Calculated properties

reaction CH2CH* → CH2* + CH* on Si/Ti-terminated C54-TiSi2(131) (axes a < b < c); RPBE//rev-vdW-DF2; activation barrier from the adsorbed reactant: 1.27 eV
elementary step Rh(CH3C(O)CHC(CH2)O)(C2H4)2* → Rh(C2H4)2* + CH3C(O)CHC(CH2)O* over the Rh(211) slab; RPBE//rev-vdW-DF2; activation barrier from the adsorbed reactant: 0.71 eV
reaction chd* → cyclo[CH2CHCHCHCHCH]* + H* on Ru(0001) precovered with 1.9 (EtCp) per nm², 1.59 nm² cell, chd: 1,3-cyclohexadiene; optB88-vdW//rev-vdW-DF2 (remark: the same calculation in rev-vdW-DF2 missed its lab check on clean surfaces' barriers); activation barrier from the adsorbed reactant: 0.36 eV
the reaction CH2CNC* → CH2C* + CN* on Ir(111); rev-vdW-DF2 (remark: this method missed its lab check); activation barrier from the adsorbed reactant: 0.64 eV